DFT results

1. AgTlSe [Pnma], (010) surface, 4.6 Å film: DFT-LDA (remark: doubtful: it includes the strain energy of another functional's geometry) E_surf 0.4 J/m²
2. B20 MnSi [P213], (001) surface plane, 6.8 Å thick: RPBE work function 4.0 eV
3. Cu4BiAs3S4 [Pm]: GGA-PBE electronic DOS in a window of about ±0.4 eV centered on the Fermi energy 0.129 states/eV per atom
4. TaWMo [Fmm2], (100) surface plane, 7.9 Å thick: GGA-PBEsol electronic DOS in a window of about ±0.2 eV centered on the Fermi energy 0.974 states/eV per atom
5. HfTa2Mo3C6 [Pm]: SCAN electronic DOS in a window of about ±0.4 eV centered on the Fermi energy 0.386 states/eV per atom
6. Ta3GeSi5 [C2], (001) surface, 19.8 Å film: WC work function 4.2 eV
7. Ge3Si3N8 [R-3m], neutral antisite Ge on the Si sublattice, 28-atom supercell, referenced to the pure elements: GGA-PBE formation energy 2.7 eV
8. ZrTiSi2 [Pmn21]: DFT-LDA electronic DOS in a window of about ±0.2 eV centered on the Fermi energy 0.315 states/eV per atom
9. FeCo [R-3m]: GGA-PBE net spin moment 2.2 μB/atom; vs experimental value: FeCo (CuZn type, Pm-3m): saturation moment per atom = 2.35 μB (0 K, ordered state)
10. Li2ZrTeO6 [R3], Cu at the Li position (site 2 of 2), 1 out of 8: r²SCAN cell parameter a 5.193 angstrom, lattice parameter c 13.88 angstrom, average bond length at the dopant site (3 nearest neighbors) 1.969 angstrom, lattice volume change on a per-atom basis 0.850 %
11. WSSe [Imm2], sheet, 1 layer: PBE+D3(BJ) E_vac − E_CBM 3.6 eV
12. RuNi2Si6 [P-3m1], Fe at the Ni position, x_Fe = 25%: GGA-PBEsol electronic DOS in a window of about ±0.4 eV centered on the Fermi energy 0.373 states/eV per atom
13. B2 IrAl [Pm-3m], Cd substituting for Al, 1 in 16: GGA-PBEsol cell parameter a 3.003 angstrom, average bond length at the dopant site (8 nearest neighbors) 2.679 angstrom, lattice volume change on a per-atom basis 1.300 %
14. CoNi2Si6 [P-3m1]: DFT-LDA (remark: doubtful: it includes the strain energy of another functional's geometry) ΔH_f -0.4 eV atom⁻¹
15. Ta6SnPb [Pm-3]: PET-OMat-S (machine-learned potential) ΔH_f 0.1 eV atom⁻¹
16. SrCaO2 [P-6m2], (11-20) surface plane, 3.4 Å thick: rigid-ion Morse (force field) (remark: doubtful: the cell's symmetry or starting geometry may have kept it from a lower structure) E_surf 1.2 J/m²
17. LiAu3, (111) film, about 9 Å thick, with Pd for the outermost Au: GGA-PBEsol mean NN distance 2.710 angstrom, thickness d from the bottommost to the topmost atom 6.929 angstrom, d_NN between a substituted site and the rest of the film 2.670 angstrom
18. B1 LaAs, (110) surface plane, 6.6 Å thick: GGA-PBE mean NN distance 3.039 angstrom, film thickness t from the outermost nuclear positions 4.329 angstrom, shortest interatomic contact 2.999 angstrom
19. ullmannite (NiSbS), (001) surface plane, 5.9 Å thick: GGA-PBEsol work function 4.6 eV
20. LaCu2Ge2 [I4/mmm]: GGA-PBE electronic DOS in a window of about ±0.4 eV centered on the Fermi energy 0.285 states/eV per atom
21. MnP-type ZrTe [Pnma], (001) surface plane, 14.1 Å thick: GGA-PBEsol (remark: doubtful: it includes the strain energy of another functional's geometry) E_surf 1.2 J/m²
22. GaBP2 [P3m1], (11-20) surface plane, 3.5 Å thick: DFT-LDA E_vac − E_CBM 4.5 eV
23. Ta2AsP [P-6m2], (11-20) surface plane, 6.7 Å thick: GGA-PBE (remark: doubtful) electronic DOS in a window of about ±0.2 eV centered on the Fermi energy 0.235 states/eV per atom
24. TaNbO5 [P1], Ti at the Nb position, 1 out of 4: GGA-PBE cell parameter a 3.862 angstrom, lattice parameter b 3.926 angstrom, lattice parameter c 6.794 angstrom, average bond length at the dopant site (6 nearest neighbors) 2.008 angstrom, lattice volume change on a per-atom basis -0.791 %